DFT results

Task: estimate the r2SCAN+rVV10 result for the clean RuAl(110) surface after uptake of 8.0 S atoms/nm² (1.00 nm² supercell) (remark: from a provisional projection; r2SCAN+rVV10's magnetism here may be an artefact).
Answer: initial-state average ICOHP of the back bonds to Ru left unbroken, for surface Al that gains 1 added S neighbours -1.89 eV and ⟨ICOHP⟩ of intact Al–Ru backbonds, after modification, surface Al with 1 added S -1.75 eV